optB88-vdW//rev-vdW-DF2 gives AlI3 adsorbed on Al/Rh-terminated RhAl(110) precovered with 3.0 PF3 per nm² (1.01 nm² cell) (remark: the same calculation in rev-vdW-DF2 missed its lab check on clean surfaces; a bond is so stretched that an adsorbate may be little more than its pieces; an adsorbed state may be short-lived; it may split as it lands) an E_ads (negative if bound) of -2.58 eV and a shift in adsorption energy vs. the clean surface (positive if weaker) of 0.40 eV. DD-PBE0 on HSE06 geometries gives Li on C's site in C (space group Fd-3m) (charge +1, spin 1, about C3v symmetry, nucleus: C with 4 C at 1.54 to 1.57 Å, 4.45 Å from the atom with the most spin, mean of 3 alike) (remark: may be spin-contaminated) an isotropic ¹³C hyperfine coupling constant of -6.50 MHz, a dipolar ¹³C hyperfine coupling constant T (A∥ = a_iso + 2T) of -1.46 MHz and a Voronoi atomic spin population ρ of -0.022 electrons. r²SCAN gives interstitial H in amorphous In-W-Zn-O with an In:W:Zn atomic ratio of 3:1:2 (charge -1, as a hydroxyl whose O is bonded to In at 2.21 Å, In at 2.27 Å, Zn at 2.27 Å, with the next O 1.71 Å from H) (remark: a learned potential made the glass; this method's wavenumbers just missed their lab check) a ν_O-H (harmonic) of 3439 1/cm, an oxygen–hydrogen bond length of 0.979 Å and a Bader charge of H of 0.60 e. r2SCAN+rVV10 gives a ferroelectric o-phase (Pca21) ZrO2 (001) layer between two grounded Ti-terminated TiN (111) contacts (8 cation planes thick, rock-salt TiN strained to fit the film, abrupt single-domain model, polarization counted from cubic fluorite, with 1/2 H added for each outermost cation at its top interface, at the top electrode) (remark: this method missed its lab check; a band edge is near the Fermi level in r2SCAN+rVV10, so carriers may spill into the film; includes any change in the interface's bonding) an effective electrode screening length (λ_eff) of 0.006 Å. r2SCAN+rVV10 gives an α-In2Se3-type monolayer of GaInSe2Te (Se-Ga-Te-In-Se from the bottom) (the polar form is the one with its fourfold metal below, in the reversed form with its fourfold metal above, on the polar form's lattice) (remark: not checked against measurements) a Ga-Se distance for Ga with 6 neighbors of 2.60 Å, a Ga-Te distance for Ga with 6 neighbors of 2.89 Å, an In-Se distance for In with 4 neighbors of 2.64 Å and an In-Te distance for In with 4 neighbors of 2.72 Å. r2SCAN + defect scattering theory gives a nearest-neighbor N_i–V_Al pair in Al3Zr (space group I4/mmm) (vacancy on the 4d Al site, in a hole beside the vacant site, D023 structure) (remark: not checked against measurements) a Δρ_0,avg/c in the dilute limit of 36.6 μΩ cm per at.%, an a-axis residual resistivity per atomic percent in the dilute limit of 28.0 μΩ cm per at.% and a c-axis residual resistivity per atomic percent in the dilute limit of 54.0 μΩ cm per at.%. r²SCAN gives an O atom (bonded to 2 In and 1 Zn; 3.20 Å from the defect) at two interstitial H from a split H2 (charge 0; as one H on metal and a hydroxyl; the metals nearest to either H are Zn at 1.7 Å, In at 2.1 Å, In at 2.6 Å, In at 2.8 Å and In at 2.9 Å) in a-InZnO (In:Zn = 2:1) (remark: not checked against measurements; a learned potential made the glass; with the core hole its sign may differ) an initial-state contribution to the O 1s binding energy shift from the average over O atoms in the defect-free film of -0.03 eV and a ΔE_B(O 1s, initial state) with respect to the same site in the defect-free cell of 0.07 eV. PBEsol ΔSCF on r2SCAN+rVV10 geometries predicts that a surface Co atom (bonded to 7 Si, and to Ti of the adsorbate; 0.5 Å below the adsorbate-free surface's top heavy atom) beside intact adsorbed TiI4 on bare CoSi2(111), ending in a Si-Co-Si trilayer (coverage 0.91 per nm²) (remark: its lab check passed, but had no case like this; partly dissociated, with a bond stretched by over 18%; at best metastable, as a reacted form is lower) has a Co 2p3/2 chemical shift referenced to the substrate's own Co 2p3/2 line of 0.26 eV.